Calculations on LaKF4 (space group P4/mmm, #123) with SevenNet-l3i5 (machine-learned potential) yield a heat of formation of -3.79 eV/atom.
Calculations on MgZnC (space group P4/mmm) (4 + 4 superlattice) with PET-OMat-S (machine-learned potential) yield a heat of formation of 0.46 eV/atom.